[r2SCAN-D4//ωB97X-D3(BJ)] gaseous Ti(NEtMe)2, name: bis(ethylmethylamido)titanium (remark: the singlet is spin-contaminated, so the true gap is probably about twice this): S–T gap E_singlet − E_triplet (without ZPVE) = 0.32 eV
[ωB97M-V//ωB97X-D3(BJ)] gas-phase dissociation AlH(SMe)⁺ → AlH + SMe⁺ (remark: not checked against measurements): energy of dissociation at 0 K = 4.64 eV
[RPBE//rev-vdW-DF2] Al(C2H5)2(EtCp) adsorbed on Al/Co-terminated CoAl(110) (remark: the same calculation in rev-vdW-DF2 missed its lab check): E_ads (negative if bound) = -0.57 eV, formation energy, ΔE_form, using solid Al, CH4 gas and H2 gas as references = 10.68 eV
[r2SCAN (VASP)] NiAs-type IrSn (space group P63/mmc) (remark: not checked against measurements): ρ₀λ product along a (constant mean free path approximation) = 10.0 ×10⁻¹⁶ Ω m², (ρ₀λ)_c, constant mean free path = 15.0 ×10⁻¹⁶ Ω m², ρλ averaged over directions at constant λ = 11.2 ×10⁻¹⁶ Ω m²
[r²SCAN] a-InGaZnO4 at a low density of 4.75 g/cm³, O atom (bonded to 1 In, 1 Ga and 2 Zn at 1.85 to 2.42 Å), melt-quench model no. 6, without defects (remark: such values missed their lab check; a learned potential made the glass): ¹⁷O quadrupolar coupling constant C_Q = 2.59 MHz, quadrupolar asymmetry = 0.16
[a collision-limit estimate on ωB97M(2)//PBE0-D3(BJ)] gas-phase reaction TiCl3(acac) → TiCl3 + acac, acac: acetylacetonato (remark: not checked against measurements): maximum possible log10 k∞ at 200 °C, k∞ in s⁻¹ = -20.9, maximum possible log10 k∞ at 300 °C, k∞ in s⁻¹ = -13.6, maximum possible log10 k∞ at 400 °C, k∞ in s⁻¹ = -8.6
[ωB97X-D3(BJ)] gaseous SiFBr2I⁺, doublet, cation of: dibromofluoroiodosilane: largest Br–Si–F bond angle = 115 °, smallest Br–Si–I bond angle = 85 °, largest Br–Si–I bond angle = 115 °, angle F-Si-I = 109 °
[transition-state theory on rev-vdW-DF2//r2SCAN+rVV10] amorphous Al2O3 with 7.2 OH per nm², carrying the product of O-H* + Mo(NtBu)2(NMe2)2 → O-Mo(NtBu)2(NMe2)* + HNMe2, reaction Mo(NtBu)2(NMe2)* + H2 → MoH(NtBu)(NHtBu)(NMe2)*, 2.22 nm² cell, gas at 10 Pa (remark: not checked against measurements; one patch of a glass that a learned potential made; the precursor's own reaction is doubtful; the slab has a lower form; with estimated vibrations): common logarithm of the forward reaction rate coefficient (per second, from the adsorbed state) at 250 °C = -4.2
[r²SCAN] wurtzite gallium mononitride, F_N–As_N center, net charge 0 e (remark: such values missed their lab check): initial-state ΔBE(N 1s) vs. defect-free crystal (single atom at r = 2.6 Å from defect center) = 0.09 eV, initial-state EB(defective) − EB(pristine) for N 1s, averaged over 2 atoms 3.2 Å from the defect center = -0.33 eV, initial-state ΔBE(N 1s) vs. defect-free crystal (single atom at r = 3.3 Å from defect center) = 0.00 eV, initial-state ΔBE(N 1s) vs. defect-free crystal (single atom at r = 3.5 Å from defect center) = 0.38 eV, initial-state ΔBE(N 1s) vs. defect-free crystal (single atom at r = 3.9 Å from defect center) = 0.04 eV, initial-state ΔBE(N 1s) vs. defect-free crystal (single atom at r = 4.0 Å from defect center) = 0.18 eV
[r²SCAN] Al,Ta-codoped polar orthorhombic ZrO2 (Pca2₁) with 3.12% Al and 3.12% Ta on the cation sites, zero external stress, one special quasi-random Zr30AlTaO64 cell, domain-wall-free switching with interchange of the spacer and polar layers (remark: not checked against measurements): relative energy of the reversed state (initial state = 0, dopants not redistributed) = -2.2 meV per formula unit, spontaneous polarisation along c, taken as half the switched charge = 48.1 μC/cm²
[r2SCAN + transition-state theory with a kT/h prefactor] intact Ga–O bond near the amorphous HfO2/amorphous InGa3Zn2O8 interface, 2.2 Å into the amorphous InGa3Zn2O8 from interface 1, total charge 0, reaction: Ga-O + H2 → Ga-H + H-O (remark: one path at one site in one model; the bonds that change differ from those named; not checked against measurements): log10(kf/s⁻¹) with zero-point energy correction at 125 °C = -4.1, log10(kf/s⁻¹) with zero-point energy correction at 400 °C = 3.1, log10 of the backward rate constant in s⁻¹, including ZPE correction, at 125 °C = -2.8, log10 of the backward rate constant in s⁻¹, including ZPE correction, at 400 °C = 3.8
[r²SCAN] amorphous Ga-Zn oxide (Ga:Zn = 2:1), Zn atom (bonded to 3 O; 2.58 Å from the defect) at interstitial H (charge -1; as a hydroxyl; nearest metals Zn at 2.6 Å, Zn at 2.6 Å, Zn at 2.6 Å, Zn at 2.7 Å and Zn at 2.7 Å) (remark: not checked against measurements; a learned potential made the glass; metals trap two of the electrons, and in HSE06 such forms are almost never as stable as charge +1; includes a lasting rearrangement of the glass; without the cell's charged background, about 0.2 eV higher per unit of positive charge; with the core hole its sign may differ): initial-state zinc 1s core-electron binding energy minus its mean value in the film without defects = 0.22 eV, initial-state Zn 1s core-level shift (CLS) from the same atom's binding energy in the pristine structure = -0.35 eV